Computed values

gas-phase dissociative ionization e⁻ + AlMe(NHtBu) → AlMe⁺ + NHtBu + 2 e⁻
functional: r2SCAN-D4//ωB97X-D3(BJ)
remark: not checked against measurements
thermochemical threshold energy at 0 K: 10.40 eV